Within LC-ωPBE-D3(BJ)/SMD//B3LYP-D4, F⁻-induced Sn–O bond scission in the SnO2 model cluster Sn(OH)3-OSn(OH)3 in water (6 additional explicit waters, etchant concentration 1 mol/L, via initial coordination of the entering group to the metal) (remark: this method missed its lab check; includes the metal's uptake of water; the metal may hold too few waters; forms with a further bridge, which can be much lower, were left out) is found to have a Gibbs energy of the first transition state relative to the separated reactants (Sn-F forms, 25 °C) of -78.6 kJ/mol, a Gibbs energy of the intermediate relative to the separated reactants (with the bond whole and a new group other than water on the metal, 25 °C) of -134.4 kJ/mol and a Gibbs energy of the product complex relative to the separated reactants (25 °C) of -126.5 kJ/mol.
aqueous etching of the Hf–O linkage of the cluster Hf(OH)3-OTi(OH)3, a model of doped or mixed HfO2, by H3PO4 (3 additional explicit waters, etchant concentration 1 mol/L, via initial coordination of the entering group to the metal) was studied in LC-ωPBE-D3(BJ)/SMD//B3LYP-D4 (remark: this method missed its lab check; includes the metal's uptake of water; the metal may hold too few waters; forms with a further bridge, which can be much lower, were left out), where its Gibbs energy of the first transition state relative to the separated reactants (Hf-O forms, 25 °C) equals -41.9 kJ/mol, its Gibbs energy of the second transition state relative to the separated reactants (H transfer, 25 °C) equals -68.0 kJ/mol, its Gibbs energy of the second intermediate relative to the separated reactants (with the bond whole and a new group other than water on the metal, 25 °C) equals -103.1 kJ/mol and its Gibbs energy of the third transition state relative to the separated reactants (Hf-O breaks, 25 °C) equals -43.3 kJ/mol.
the aqueous cleavage of the Ga-As bond of GaCl2(H2O)-AsH2 (a cluster model of GaAs) by HBr (3 further explicit waters, etchant at 1 mol/L, its parts already together, a path on which the metal first binds the new group) was studied in LC-ωPBE-D3(BJ)/SMD//B3LYP-D4 (remark: this method missed its lab check; includes the metal's uptake of water; the metal may hold too few waters), where its Gibbs energy of the first transition state relative to the separated reactants (Ga-Br forms, Ga-O breaks and H transfer, 25 °C) equals 38.4 kJ/mol, its Gibbs energy of the first intermediate relative to the separated reactants (with the bond whole and a new group other than water on the metal, 25 °C) equals -12.4 kJ/mol and its Gibbs energy of the second transition state relative to the separated reactants (H transfer, 25 °C) equals 21.4 kJ/mol.
Si–N hydrolysis at SiF2-NH in cyclic SiF2NH(SiH2NH)2 (silicon nitride cluster model, aq, H3PO4-assisted) (3 extra explicit H2O, [etchant] = 1 M, associative pathway) was studied in ωB97M-V/C-PCM//B3LYP-D4 (remark: this method missed its lab check; the vibrations don't confirm a saddle), where its Gibbs energy of the first transition state relative to the separated reactants (Si-O forms, 25 °C) equals 43.5 kJ/mol.
Within ωB97M-V/C-PCM//B3LYP-D4, the reaction SiH(GeH3)(OH)-H + F⁻ (Si-H cleavage, aqueous, SiGe cluster model) (3 extra explicit H2O, [etchant] = 1 M, associative pathway) (remark: this method missed its lab check; no saddle was found, so a constrained structure stands in for it) is found to have a Gibbs energy of the first transition state relative to the separated reactants (Si-F forms, 25 °C) of 46.7 kJ/mol and a Gibbs energy of the second transition state relative to the separated reactants (Si-H breaks, 25 °C) of 74.4 kJ/mol.
the aqueous cleavage of the Si-C bond of SiF3-C≡CH (a cluster model of a low-k film, as made or after a plasma) by OH⁻ (3 further explicit waters, etchant at 1 mol/L, associative path) was studied in LC-ωPBE-D3(BJ)/SMD//B3LYP-D4 (remark: this method missed its lab check; no saddle was found, so a constrained structure stands in for it), where its Gibbs energy of the first transition state relative to the separated reactants (Si-O forms and H transfer, 25 °C) equals 36.7 kJ/mol.
Si–N bond cleavage in Si(CH3)(NH2)2-NHSiH3 (SiCN cluster model) by two HF molecules in aqueous solution (3 more waters included explicitly, 1 mol dm⁻³ etchant with its components already associated, proceeds associatively) was studied in LC-ωPBE-D3(BJ)/SMD//B3LYP-D4 (remark: this method missed its lab check; in ωB97M-V/SMD it lies below a neighboring minimum, so is no barrier from that side), where its Gibbs energy of the first transition state relative to the separated reactants (Si-F forms, 25 °C) equals -3.8 kJ/mol and its Gibbs energy of the second transition state relative to the separated reactants (2 H transfers, 25 °C) equals -40.8 kJ/mol.
Within LC-ωPBE-D3(BJ)/SMD//B3LYP-D4, Si-O bond breaking by HF2⁻(aq) in SiO2 modeled as a SiF3-OSiH3 cluster (1 explicit waters beyond the reactants, c(etchant) = 1 mol/L, associative) (remark: this method missed its lab check; no saddle was found, so a constrained structure stands in for it; with so few waters the separated reactants lie too high, so the etchant seems too reactive) is found to have a Gibbs energy of the first transition state relative to the separated reactants (Si-F forms and H transfer, 25 °C) of 31.9 kJ/mol.